First-principles data

According to r²SCAN + Boltzmann transport, Os₂Al₃ (space group No. 139) (remark: this method missed its lab check) has a phonon-limited resistivity at 373 K (along a) of 13.0 μΩ cm, a phonon-limited resistivity at 373 K (along c) of 53.3 μΩ cm and a phonon-limited resistivity at 373 K (averaged over directions) of 17.3 μΩ cm.

According to RPBE + Boltzmann transport, Y₂Rh₃Ge (space group No. 166) (remark: the same calculation in r2SCAN missed its lab check) has a phonon-limited resistivity at 373 K (along a) of 56.9 μΩ cm, a phonon-limited resistivity at 373 K (along c) of 22.6 μΩ cm and a phonon-limited resistivity at 373 K (averaged over directions) of 37.8 μΩ cm.

At the r²SCAN + spin-orbit coupling + Boltzmann transport level, MnP-type RhSi (remark: the same calculation in r2SCAN missed its lab check) shows a phonon-limited resistivity at 373 K (along a) of 322 μΩ cm, a phonon-limited resistivity at 373 K (along b) of 33.4 μΩ cm, a phonon-limited resistivity at 373 K (along c) of 89.1 μΩ cm and a phonon-limited resistivity at 373 K (averaged over directions) of 67.7 μΩ cm.

According to PBEsol + Boltzmann transport, epsilon-Cu₃Sn (space group No. 59) (with the a axis shorter than b) (remark: the same calculation in r2SCAN missed its lab check) has a phonon-limited resistivity at 373 K (along a) of 6.67 μΩ cm, a phonon-limited resistivity at 373 K (along b) of 7.58 μΩ cm, a phonon-limited resistivity at 373 K (along c) of 8.44 μΩ cm and a phonon-limited resistivity at 373 K (averaged over directions) of 7.49 μΩ cm.

According to r²SCAN + Boltzmann transport, Au3In (space group Pmmn) (with the a axis shorter than b) (remark: this method missed its lab check) has a phonon-limited resistivity at 373 K (along a) of 11.8 μΩ cm, a phonon-limited resistivity at 373 K (along b) of 15.2 μΩ cm, a phonon-limited resistivity at 373 K (along c) of 15.9 μΩ cm and a phonon-limited resistivity at 373 K (averaged over directions) of 14.0 μΩ cm.

At the PBEsol + Boltzmann transport level, hcp Os shows a phonon-limited resistivity at 373 K (along a) of 10.1 μΩ cm, a phonon-limited resistivity at 373 K (along c) of 6.86 μΩ cm and a phonon-limited resistivity at 373 K (averaged over directions) of 8.73 μΩ cm.

At the RPBE + Boltzmann transport level, MnP-type PdSi (space group No. 62) (remark: the same calculation in r2SCAN missed its lab check) shows a phonon-limited resistivity at 373 K (along a) of 17.8 μΩ cm, a phonon-limited resistivity at 373 K (along b) of 25.0 μΩ cm, a phonon-limited resistivity at 373 K (along c) of 24.3 μΩ cm and a phonon-limited resistivity at 373 K (averaged over directions) of 21.9 μΩ cm.

At the r²SCAN + spin-orbit coupling + Boltzmann transport level, WC-type TaN (remark: the same calculation in r2SCAN missed its lab check) shows a phonon-limited resistivity at 373 K (along a) of 43.3 μΩ cm, a phonon-limited resistivity at 373 K (along c) of 43.2 μΩ cm and a phonon-limited resistivity at 373 K (averaged over directions) of 43.3 μΩ cm.

According to PBEsol + Boltzmann transport, V₂AlC MAX phase (space group No. 194) (remark: the same calculation in r2SCAN missed its lab check) has a phonon-limited resistivity at 373 K (along a) of 16.5 μΩ cm, a phonon-limited resistivity at 373 K (along c) of 64.7 μΩ cm and a phonon-limited resistivity at 373 K (averaged over directions) of 22.0 μΩ cm.

According to r²SCAN + Boltzmann transport, Re₃N (space group No. 187) (remark: this method missed its lab check) has a phonon-limited resistivity at 373 K (along a) of 22.1 μΩ cm, a phonon-limited resistivity at 373 K (along c) of 14.3 μΩ cm and a phonon-limited resistivity at 373 K (averaged over directions) of 18.7 μΩ cm.

According to RPBE + Boltzmann transport, Nb₂AlC MAX phase (remark: the same calculation in r2SCAN missed its lab check) has a phonon-limited resistivity at 373 K (along a) of 18.1 μΩ cm, a phonon-limited resistivity at 373 K (along c) of 78.4 μΩ cm and a phonon-limited resistivity at 373 K (averaged over directions) of 24.4 μΩ cm.

According to r²SCAN + Boltzmann transport, B19 WIr (space group Pmma) (remark: this method missed its lab check) has a phonon-limited resistivity at 373 K (along a) of 15.0 μΩ cm, a phonon-limited resistivity at 373 K (along b) of 14.9 μΩ cm, a phonon-limited resistivity at 373 K (along c) of 14.9 μΩ cm and a phonon-limited resistivity at 373 K (averaged over directions) of 14.9 μΩ cm.

According to r²SCAN + Boltzmann transport, epsilon-Ti₂N (space group No. 136) (remark: this method missed its lab check) has a phonon-limited resistivity at 373 K (along a) of 50.9 μΩ cm, a phonon-limited resistivity at 373 K (along c) of 17.8 μΩ cm and a phonon-limited resistivity at 373 K (averaged over directions) of 31.4 μΩ cm.

At the r²SCAN + Boltzmann transport level, V₃B₂ (space group No. 127) (remark: this method missed its lab check) shows a phonon-limited resistivity at 373 K (along a) of 16.8 μΩ cm, a phonon-limited resistivity at 373 K (along c) of 9.60 μΩ cm and a phonon-limited resistivity at 373 K (averaged over directions) of 13.4 μΩ cm.

According to r²SCAN + Boltzmann transport, CaCu5-type SrCu₅ (space group No. 191) (remark: this method missed its lab check) has a phonon-limited resistivity at 373 K (along a) of 17.3 μΩ cm, a phonon-limited resistivity at 373 K (along c) of 8.74 μΩ cm and a phonon-limited resistivity at 373 K (averaged over directions) of 13.0 μΩ cm.

At the PBEsol + Boltzmann transport level, D019 MoRh₃ (remark: the same calculation in r2SCAN missed its lab check) shows a phonon-limited resistivity at 373 K (along a) of 22.4 μΩ cm, a phonon-limited resistivity at 373 K (along c) of 21.9 μΩ cm and a phonon-limited resistivity at 373 K (averaged over directions) of 22.2 μΩ cm.

According to PBEsol + Boltzmann transport, hexagonal Laves phase ReBe₂ (remark: the same calculation in r2SCAN missed its lab check) has a phonon-limited resistivity at 373 K (along a) of 22.2 μΩ cm, a phonon-limited resistivity at 373 K (along c) of 15.1 μΩ cm and a phonon-limited resistivity at 373 K (averaged over directions) of 19.2 μΩ cm.

According to PBEsol + Boltzmann transport, Ti2SnC MAX phase (space group P63/mmc) (remark: the same calculation in r2SCAN missed its lab check) has a phonon-limited resistivity at 373 K (along a) of 14.2 μΩ cm, a phonon-limited resistivity at 373 K (along c) of 32.6 μΩ cm and a phonon-limited resistivity at 373 K (averaged over directions) of 17.5 μΩ cm.

At the PBEsol + Boltzmann transport level, CaCu₂Ge₂ (space group No. 139) (remark: the same calculation in r2SCAN missed its lab check) shows a phonon-limited resistivity at 373 K (along a) of 15.6 μΩ cm, a phonon-limited resistivity at 373 K (along c) of 8.87 μΩ cm and a phonon-limited resistivity at 373 K (averaged over directions) of 12.4 μΩ cm.

According to PBEsol + Boltzmann transport, ScRu2 (space group P63/mmc) (remark: the same calculation in r2SCAN missed its lab check; the mean free path is too short for Boltzmann transport to be reliable) has a phonon-limited resistivity at 373 K (along a) of 88.1 μΩ cm, a phonon-limited resistivity at 373 K (along c) of 50.6 μΩ cm and a phonon-limited resistivity at 373 K (averaged over directions) of 70.7 μΩ cm.

According to r²SCAN + Boltzmann transport, TiPt8 (space group I4/mmm) (remark: this method missed its lab check) has a phonon-limited resistivity at 373 K (along a) of 16.2 μΩ cm, a phonon-limited resistivity at 373 K (along c) of 14.3 μΩ cm and a phonon-limited resistivity at 373 K (averaged over directions) of 15.5 μΩ cm.

According to r²SCAN + Boltzmann transport, CsCl-type NiBe (remark: this method missed its lab check; the phonons aren't converged; the lattice has imaginary phonons at 295 K in one or more functionals) has a phonon-limited resistivity at 373 K of 8.32 μΩ cm and a phonon-limited resistivity at 673 K of 15.0 μΩ cm.

At the r²SCAN + spin-orbit coupling + Boltzmann transport level, YRh2Si2 (space group I4/mmm) (remark: the same calculation in r2SCAN missed its lab check) shows a phonon-limited resistivity at 373 K (along a) of 33.6 μΩ cm, a phonon-limited resistivity at 373 K (along c) of 15.7 μΩ cm and a phonon-limited resistivity at 373 K (averaged over directions) of 24.3 μΩ cm.

According to r²SCAN + Boltzmann transport, Mo3B2 (space group P4/mbm) (remark: this method missed its lab check) has a phonon-limited resistivity at 373 K (along a) of 25.1 μΩ cm, a phonon-limited resistivity at 373 K (along c) of 36.8 μΩ cm and a phonon-limited resistivity at 373 K (averaged over directions) of 28.0 μΩ cm.